First-principles data

O_i near a-Al2O3 on β-Ga2O3(-201) (0.7 Å into the β-Ga2O3 from interface 1, bonded to 1 Al + 1 Ga + 1 O at charge +1, bonded to 3 Al at charge -2) was studied in HISS (remark: one site in one model; a metastable level in HSE06; the defect moves or rebonds away from this site; its depth differs with its charge; the same calculation in HSE06 missed its lab check), where its ε(0/-1) − E_VBM(β-Ga2O3) equals 4.14 eV and its ε(-1/-2) − E_VBM(β-Ga2O3) equals 3.48 eV.